Simulation summary

| crystal | case | theory | remark | neutral HfBr₂ removal energy at frozen geometry [eV] |
|---|---|---|---|---|
| non-crystalline HfO₂ bearing 6.7 OH nm⁻², then with Br in place of OH at 6.7 nm⁻² | recoil ejection of HfBr2 from the surface, kick along the outward normal to the group HfBr2 as a whole, which has 2 Hf-O and 1 Hf-Br bonds to the surface and whose Hf lies 2.07 Å below the highest atom, 1.19 nm² cell at 0 K | DFT (r2SCAN) | not checked against measurements; a learned potential made the glass | 11.63 |